According to PBEsol, a (0001)-oriented surface of trigonal Te (7.9 Å thick layer) has a surface energy of 0.75 J/m2. According to MACE-MPA-0 (machine-learned potential), a (010)-oriented surface of WMo (space group Cmmm) (11.3 Å thick layer) has a surface energy of 3.04 J/m2. At the PBEsol level, a (001)-oriented surface of ε-CoSi (6.6 Å thick layer) (remark: doubtful: it includes the strain energy of another functional's geometry) shows a surface energy of 2.40 J/m2. According to r2SCAN, a (100)-oriented surface of CoNi2Si6 (space group Immm) (3.8 Å thick layer) (remark: doubtful: it includes the strain energy of another functional's geometry) has a surface energy of 1.56 J/m2. According to WC, a (001)-oriented surface of Pt3Pd2 (space group C2/m) (13.1 Å thick layer) (remark: doubtful: it includes the strain energy of another functional's geometry) has a surface energy of 2.13 J/m2. At the SCAN level, the (010) surface of Al2GaAs3 (space group Imm2) (12.2 Å film) (remark: doubtful: it includes the strain energy of another functional's geometry) shows a surface energy of 0.90 J/m2. According to RPBE, a (100)-oriented surface of SnGeO4 (space group P-42_1m) (4.6 Å thick layer) (remark: doubtful: it includes the strain energy of another functional's geometry) has a surface energy of 0.42 J/m2. At the SevenNet-l3i5 (machine-learned potential) level, a (100)-oriented surface of LaCuOTe (space group P4/nmm) (10.3 Å thick layer) shows a surface energy of 0.55 J/m2. At the PBE level, a (100)-oriented surface of Co2Al5 (space group C2/m) (12.6 Å thick layer) shows a surface energy of 1.53 J/m2. At the PET-OMat-S (machine-learned potential) level, a (11-20)-oriented surface of PtNi2CuAl6 (space group P3m1) (8.2 Å thick layer) shows a surface energy of 1.41 J/m2. At the MACE-MPA-0 (machine-learned potential) level, the (001) surface of MoGeSi (space group Cmcm) (9.3 Å film) shows a surface energy of 1.54 J/m2. According to PW91, a (010)-oriented surface of wolframite InTaO4 (space group P2/c) (17.4 Å thick layer) has a surface energy of 0.76 J/m2. According to LDA, a (110)-oriented surface of chalcopyrite AgGaS2 (space group I-42d) (6.1 Å thick layer) (remark: doubtful: it includes the strain energy of another functional's geometry) has a surface energy of 0.57 J/m2. According to PBE, a (101)-oriented surface of SrNi2Ge2 (space group I4/mmm) (7.7 Å thick layer) (remark: doubtful: it includes the strain energy of another functional's geometry) has a surface energy of 0.95 J/m2. According to PET-OMat-S (machine-learned potential), a (110)-oriented surface of B2 AlPd (6.5 Å thick layer) has a surface energy of 1.08 J/m2. According to PBE, a (010)-oriented surface of Ag3CuSn2 (space group Immm) (4.2 Å thick layer) (remark: doubtful: it includes the strain energy of another functional's geometry) has a surface energy of 0.76 J/m2.